Simulation summary

crystal; system; method; remark; ¹⁷O QCC (C_Q) [MHz]; quadrupolar asymmetry parameter ηQ
a-InGaZnO₄ model prepared by cooling at 3 K/ps; "O atom (neighbours Ga at 1.80 Å (which has 4 O), Zn at 1.94 Å (4 O), Zn at 1.99 Å (5 O); 3.3 Å from the defect) at an O vacancy (charge 0; the missing O was bonded to 2 In, 1 Ga and 1 Zn; nearest metals Ga at 1.5 Å, Zn at 1.8 Å, In at 2.0 Å, In at 2.5 Å and Zn at 3.3 Å)"; LAK on r2SCAN geometries; "such values missed their lab check; a learned potential made the glass"; -4.64; 0.42